Simulation summary

crystal & case & theory & remark & result \\
\hline
unfunctionalized (0001) face of hexagonal La$_{2}$O$_{3}$ & Cl atom (in Cl3Si; bonded to Si, and to La of the surface; one of 3 alike) of reacted SiCl4 (split into Cl3Si (on La and O) and Cl (on La)), coverage 0.83 per nm² & HSE06 ΔSCF on r2SCAN+rVV10 geometries & its lab check passed, but had no case like this; other products may be lower; a little less sure, as it converged slowly & BE(Cl 2p3/2) relative to E$_{vac}$ of the surface prior to adsorption (single-line experimental calibration) 205.37 eV \\
hydroxylated monoclinic ZrO$_{2}$ (-111) facet with 4.5 μ-OH groups per nm² & Cl atom (bonded to Mo; one of 2 alike) of intact adsorbed MoOCl4, coverage 0.75 per nm² & r2SCAN ΔSCF on r2SCAN+rVV10 geometries & its lab check passed, but had no case like this; a bond of the surface opens & BE(Cl 2p3/2) relative to E$_{vac}$ of the surface prior to adsorption (single-line experimental calibration) 202.84 eV \\
clean (10-10)-oriented GaN surface & Cl atom (in Cl2HSi; bonded to Si) of reacted SiHCl3 (split into Cl2HSi (on Ga and N) and Cl (on Ga)), coverage 1.01 per nm² & r2SCAN ΔSCF on r2SCAN+rVV10 geometries & its lab check passed, but had no case like this; other products may be lower & BE(Cl 2p3/2) relative to E$_{vac}$ of the surface prior to adsorption (single-line experimental calibration) 204.87 eV \\
hydroxylated monoclinic HfO$_{2}$ (001) facet with 7.6 μ-OH groups per nm² & Cl atom (bonded to Al, and to Hf of the surface) of intact adsorbed AlCl3, coverage 0.95 per nm² & HSE06 ΔSCF on r2SCAN+rVV10 geometries & its lab check passed, but had no case like this; at best metastable, as a reacted form is lower & BE(Cl 2p3/2) relative to E$_{vac}$ of the surface prior to adsorption (single-line experimental calibration) 204.43 eV \\
ruthenium (0001) bearing a complete H adlayer in the fcc positions & Cl atom (bonded to Si; one of 2 alike) of intact adsorbed SiCl2, coverage 0.99 per nm² & r2SCAN ΔSCF on r2SCAN+rVV10 geometries & its lab check passed, but had no case like this; a bond of the surface opens & Cl 2p3/2 core-level binding energy (CLBE, Fermi-level reference, aligned to one measured peak) 198.87 eV \\
bare (111)-oriented aluminum surface & Cl atom (in Cl4W; bonded to W, and to Al of the surface; one of 2 alike) of the adsorbed product of the step WCl5 → WCl4* + Cl*, coverage 0.91 per nm² & RPBE ΔSCF on r2SCAN+rVV10 geometries & its lab check passed, but had no case like this; the product may have lower forms & Cl 2p3/2 core-level binding energy (CLBE, Fermi-level reference, aligned to one measured peak) 199.09 eV \\
(101) surface of α-cristobalite SiO$_{2}$ with a single-silanol density of 4.9 nm⁻² & Cl atom (in ClCrO2; bonded to Cr) of the adsorbed product of the step O-H* + CrO2Cl2 → O-CrO2Cl* + HCl, coverage 0.61 per nm² & r2SCAN ΔSCF on r2SCAN+rVV10 geometries & its lab check passed, but had no case like this; the product may have lower forms; less sure, as electrons probably drifted into a level that the hole pulls down & BE(Cl 2p3/2) relative to E$_{vac}$ of the surface prior to adsorption (single-line experimental calibration) 205.83 eV \\
clean anatase TiO$_{2}$(101) & Cl atom (bonded to Mo, and to Ti of the surface; Cl-Mo 2.86 Å, Cl-surface Ti 2.39 Å) of intact adsorbed MoOCl4, coverage 0.86 per nm² & PBEsol ΔSCF on r2SCAN+rVV10 geometries & its lab check passed, but had no case like this; partly dissociated, with a bond stretched by over 18%; at best metastable, as a reacted form is lower & BE(Cl 2p3/2) relative to E$_{vac}$ of the surface prior to adsorption (single-line experimental calibration) 203.35 eV \\
bare alpha-Al$_{2}$O$_{3}$ (0001) & Cl atom (in Cl3Si; bonded to Si) of the adsorbed product of the step SiCl3* → SiCl2* + Cl* (earlier: Si2Cl6 dissociates at its bond to SiCl3; SiCl3 = trichlorosilyl), coverage 0.73 per nm² & PBEsol ΔSCF on r2SCAN+rVV10 geometries & its lab check passed, but had no case like this; the product may have lower forms & BE(Cl 2p3/2) relative to E$_{vac}$ of the surface prior to adsorption (single-line experimental calibration) 204.12 eV \\
bare (0001)-oriented cobalt surface & Cl atom (bonded to 3 Co of the surface) of the adsorbed product of the step TiCl4 → TiCl3* + Cl*, coverage 1.19 per nm² & r2SCAN ΔSCF on r2SCAN+rVV10 geometries & its lab check passed, but had no case like this; the product may have lower forms & Cl 2p3/2 core-level binding energy (CLBE, Fermi-level reference, aligned to one measured peak) 198.63 eV \\
Si0.5Ge0.5(100), with OH on each dimer's Si and H on its Ge, on alternate sides of the row & Cl atom (in Cl3Si; bonded to Si; one of 3 alike) of reacted SiHCl3 (split into Cl3HOSi (with OH from the slab, with no bond to the surface) and H (on Si)), coverage 0.82 per nm² & HSE06 ΔSCF on r2SCAN+rVV10 geometries & its lab check passed, but had no case like this; one random arrangement of the alloy; other products may be lower & BE(Cl 2p3/2) relative to E$_{vac}$ of the surface prior to adsorption (single-line experimental calibration) 204.95 eV \\
OH-terminated amorphous InGaZnO$_{4}$ (6.9 OH nm⁻²) & Cl atom (in Cl2HOSi; bonded to Si; one of 2 alike) of the adsorbed product of the step O-SiCl3* + H2O → O-SiCl2(OH)* + HCl (earlier: SiCl4 binds at O-H and loses Cl as HCl), coverage 0.86 per nm² & HSE06 ΔSCF on r2SCAN+rVV10 geometries & its lab check passed, but had no case like this; one small patch, and a learned potential made the glass; the surface is metastable, as it has a lower form; the product may have lower forms & BE(Cl 2p3/2) relative to E$_{vac}$ of the surface prior to adsorption (single-line experimental calibration) 205.08 eV \\
bare (111)-oriented iridium surface & Cl atom (bonded to W) of intact adsorbed WCl5, coverage 0.98 per nm² & PBEsol ΔSCF on r2SCAN+rVV10 geometries & its lab check passed, but had no case like this; a charge-transfer final state, so the main line may lie higher & Cl 2p3/2 core-level binding energy (CLBE, Fermi-level reference, aligned to one measured peak) 197.83 eV \\
OH-terminated amorphous Ta$_{2}$O$_{5}$ (4.7 OH nm⁻²) & Cl atom (bonded to Ta of the surface) of reacted SiH2Cl2 (split into ClH2Si (on O) and Cl (on Ta)), coverage 0.79 per nm² & PBEsol ΔSCF on r2SCAN+rVV10 geometries & its lab check passed, but had no case like this; one small patch, and a learned potential made the glass; the surface is metastable, as it has a lower form; other products may be lower & BE(Cl 2p3/2) relative to E$_{vac}$ of the surface prior to adsorption (single-line experimental calibration) 202.61 eV \\
W(110), with half a layer of O in threefold hollows (2×1) & Cl atom (bonded to 3 W of the surface) of the adsorbed product of the step MoO2Cl2 → MoO2Cl* + Cl*, coverage 0.88 per nm² & RPBE ΔSCF on r2SCAN+rVV10 geometries & its lab check passed, but had no case like this; the product may have lower forms & Cl 2p3/2 core-level binding energy (CLBE, Fermi-level reference, aligned to one measured peak) 199.24 eV \\
clean Ge(100)-p(2×2) surface with asymmetric dimers & Cl atom (bonded to Ge of the surface) of the adsorbed product of the step AlCl3 → AlCl2* + Cl*, coverage 0.78 per nm² & r2SCAN ΔSCF on r2SCAN+rVV10 geometries & its lab check passed, but had no case like this; the product may have lower forms & BE(Cl 2p3/2) relative to E$_{vac}$ of the surface prior to adsorption (single-line experimental calibration) 203.04 eV \\